Calculated properties

LDA predicts that HfTiW2O8 (P1) (remark: doubtful: it includes the strain energy of another functional's geometry) has an enthalpy of mixing ΔH_mix from the Pc end members HfWO4 and TiWO4 of 3.441 meV per atom.